Simulation summary

| Formula | Space group | Case | Functional | Result |
|---|---|---|---|---|
| beta-SiC | - | H dopant on a C site | DD-RSH-CAM | H–Si nearest-neighbour bond length for charge +1 1.61 Å; displacement of H from the lattice site in charge state +1 1.04 Å; H–Si nearest-neighbour bond length for charge 0 1.61 Å; displacement of H from the lattice site in charge state 0 0.94 Å |
| diamond cubic Si | Fd-3m | H on Si's site | r²SCAN | H–Si nearest-neighbour bond length for charge +1 1.47 Å; displacement of H from the lattice site in charge state +1 0.99 Å; H–Si nearest-neighbour bond length for charge 0 1.49 Å; displacement of H from the lattice site in charge state 0 0.98 Å; H–Si nearest-neighbour bond length for charge -1 1.60 Å; displacement of H from the lattice site in charge state -1 1.11 Å |